Computed values

AlRhF6 in R-3 was studied in r2SCAN meta-GGA, where its volume equals 11.1 Å³ per atom.
S8 Sc2 Th5 in Immm was studied in r2SCAN meta-GGA, where its volume equals 23.5 Å³ per atom.
Within r2SCAN+rVV10, S1 Se2 Zn3 in Cc is found to have a volume of 21.4 Å³ per atom.
CuIn2SbF14 in P-1 was studied in HSE06+D3, where its volume equals 14.6 Å³ per atom.
Within r2SCAN meta-GGA, Ge1 Ni4 Sc1 in Cccm is found to have a volume of 13.0 Å³ per atom.
Within r2SCAN+rVV10, RbZr4Cl5 in P2/c is found to have a volume of 24.9 Å³ per atom.
Within r2SCANh, Cu16GeB16Se15S16 in P1 is found to have a volume of 15.4 Å³ per atom.
Sc10RuRhPd6CuHg in P4/nmm was studied in r2SCAN meta-GGA, where its volume equals 17.9 Å³ per atom.
Within r2SCAN meta-GGA, C3 Ca20 O42 Si8 in P1 is found to have a volume of 13.3 Å³ per atom.
Within r2SCAN meta-GGA, Zr2NbGe2 in P4/mbm is found to have a volume of 18.5 Å³ per atom.
Cu2HgGeTe4 in P21/m was studied in r2SCAN+rVV10, where its volume equals 28.0 Å³ per atom.
Ga3 Se7 W2 in P-6 was studied in vdW-DF-cx, where its volume equals 23.4 Å³ per atom.